Calculated properties

Q: What does BEEF-vdW give for a (100)-oriented surface of BaCoAuP (space group P4/nmm, No. 129) (3.8 Å film) (remark: doubtful: it includes the strain energy of another functional's geometry)?
A: The surface energy is 0.85 J/m2.

Task: estimate the r2SCAN result for the (11-20) surface of Ru3RhPt2 (space group P3m1) (8.1 Å film).
Answer: surface energy 2.91 J/m2

Q: What does PET-MAD-S 1.6 (machine-learned potential) give for a (010)-oriented surface of CaAu3Sn3 (space group P2_1/m, No. 11) (4.7 Å film)?
A: The surface energy is 0.62 J/m2.

Q: What does r2SCAN give for a (001)-oriented surface of ReAl12 (space group Im-3, No. 204) (11.2 Å film)?
A: The surface energy is 1.32 J/m2.

Task: estimate the vdW-DF3-opt2 result for the (010) surface of TiRu3P2 (space group Pmc21) (13.6 Å film) (remark: doubtful: it includes the strain energy of another functional's geometry).
Answer: surface energy 2.51 J/m2

Q: What does r2SCAN give for the (010) surface of FeIr5 (space group Cm) (6.8 Å film)?
A: The surface energy is 2.97 J/m2.

Q: What does LDA give for a (11-20)-oriented surface of InGaNAs (space group R3m, No. 160) (7.4 Å film) (remark: doubtful: it includes the strain energy of another functional's geometry)?
A: The surface energy is 0.42 J/m2.

Q: What does HSE06 give for the (110) surface of Ti5Ru4Rh (space group P4/mmm) (6.5 Å film) (remark: doubtful: it includes the strain energy of another functional's geometry)?
A: The surface energy is 2.74 J/m2.

Q: What does r2SCAN give for a (110)-oriented surface of AgZn2Ga (space group P4/mmm, No. 123) (7.2 Å film)?
A: The surface energy is 0.47 J/m2.

Task: estimate the r²SCAN+D3(BJ) result for a (11-20)-oriented surface of Nb4C2SiGe (space group P-6m2, No. 187) (4.8 Å film).
Answer: surface energy 2.72 J/m2

Q: What does HISS give for the (110) surface of Cd3HgO4 (space group Pmn21) (9.6 Å film) (remark: doubtful: it includes the strain energy of another functional's geometry)?
A: The surface energy is 0.79 J/m2.

Q: What does r2SCAN give for a (100)-oriented surface of HgSe (space group Pmmn, No. 59) (10.8 Å film) (remark: doubtful: it includes the strain energy of another functional's geometry)?
A: The surface energy is 0.18 J/m2.

Task: estimate the SCAN+rVV10 result for the (010) surface of RuBiSb (space group P21/c) (6.8 Å film) (remark: doubtful: it includes the strain energy of another functional's geometry).
Answer: surface energy 1.20 J/m2

Q: What does LDA give for a (100)-oriented surface of LaCuZnGa2 (space group I-4m2, No. 119) (4.3 Å film) (remark: doubtful: it includes the strain energy of another functional's geometry)?
A: The surface energy is 1.43 J/m2.

Task: estimate the PBEsol result for a (10-10)-oriented surface of ZrRhGa (space group P-62m, No. 189) (12.5 Å film).
Answer: surface energy 2.18 J/m2

Q: What does PBEsol give for a (100)-oriented surface of Co3AlSi5 (space group C2/c, No. 15) (11.4 Å film)?
A: The surface energy is 1.94 J/m2.

Task: estimate the LDA+U result for a (11-20)-oriented surface of CoAs2O6 (space group P-31m, No. 162) (9.6 Å film) (remark: not the ground state; doubtful: it includes the strain energy of another functional's geometry).
Answer: surface energy 1.61 J/m2

Q: What does PBEsol give for a (001)-oriented surface of CoCu2 (space group I4/mmm, No. 139) (5.5 Å film)?
A: The surface energy is 1.84 J/m2.

Task: estimate the rSCAN result for a (010)-oriented surface of BeZnTe2 (space group Pna2_1, No. 33) (4.1 Å film) (remark: doubtful: it includes the strain energy of another functional's geometry).
Answer: surface energy 0.27 J/m2

Task: estimate the PET-OMat-S (machine-learned potential) result for the (110) surface of Y3ScAl4 (space group P4/mmm) (12.4 Å film).
Answer: surface energy 1.11 J/m2

Q: What does PBEsol give for the (11-20) surface of Mg4Pt2PdAg (space group R-3m) (6.7 Å film)?
A: The surface energy is 1.22 J/m2.

Task: estimate the HSE06 result for the (100) surface of La6PtZn5 (space group Cmmm) (7.8 Å film) (remark: doubtful: it includes the strain energy of another functional's geometry).
Answer: surface energy 0.83 J/m2

Q: What does PBEsol give for a (100)-oriented surface of Nb4Ru5Ni (space group C2/m, No. 12) (13.4 Å film)?
A: The surface energy is 2.89 J/m2.

Task: estimate the PBEsol result for a (10-11)-oriented surface of Nb6Mn7 (space group R-3m, No. 166) (12.4 Å film).
Answer: surface energy 3.19 J/m2